MgPbSe₂ (C2/m), (100)-oriented surface, 10.1 Å film / HSE06 / surface formation energy: 0.65 J m-2
CuSnBiTe₃ (P2₁/m), (010)-oriented surface, 8.5 Å film / PET-OMAD-S (machine-learned potential) / surface formation energy: 0.30 J m-2
Fe2GeSi (P4/mmm), (110) surface, 3.9 Å film / r²SCAN (remark: doubtful) / surface formation energy: 0.90 J m-2
TaPt2 (Pnma), (001) surface, 4.3 Å film / mBEEF (remark: doubtful: it includes the strain energy of another functional's geometry) / surface formation energy: 2.01 J m-2
InNiBi (F-43m), (110) surface, 11.2 Å film / HSE06 (remark: doubtful: it includes the strain energy of another functional's geometry) / surface formation energy: 0.58 J m-2
Cs₃BAs₂ (C2/c), (110)-oriented surface, 20.2 Å film / GGA-PBEsol / surface formation energy: 0.18 J m-2
Sc₃AsTe (P2₁/m), (100)-oriented surface, 6.4 Å film / GGA-PBEsol / surface formation energy: 1.06 J m-2
δ-Pd₂Al₃ (P3̄m1), (112̄0)-oriented surface, 6.3 Å film / GGA-PBEsol / surface formation energy: 1.54 J m-2
Pb4SnS5 (I4/m), (110) surface, 19.7 Å film / GGA-PBEsol / surface formation energy: 0.35 J m-2
Rb₂ZrCl₄Br₂ (C2/m), (010)-oriented surface, 3.6 Å film / HSE06 / surface formation energy: 0.08 J m-2
Mg₂Cd₂Se₃Te (R3m), (112̄0)-oriented surface, 4.3 Å film / HSE06 / surface formation energy: 0.28 J m-2
YScIr (Pnma), (001)-oriented surface, 4.3 Å film / r²SCAN+rVV10 (remark: doubtful: it includes the strain energy of another functional's geometry) / surface formation energy: 1.07 J m-2